Simulation summary

When Mg4Al3In (R-3m) is calculated with DFT (PBE), the computed band gap is 0.0 eV.
We ran MACE-MPA-0 (machine-learned potential) on Cd2GeO6Si (R-3) and found that its energy of formation is -1.7 eV/atom.
When a neutral N vacancy (site 2 of 4) in SnGeSiN4 (Cc) (28-atom cell, from the pure elements) is calculated with SevenNet-l3i5+D3(BJ) (machine-learned potential), the defect formation energy is 1.7 eV.
We ran DFT (PBEsol) on the (10-10) surface plane of FeSb (iron monoantimonide) (P6_3/mmc) (13.7 Å film) and found that its net moment is 0.7 μB/atom.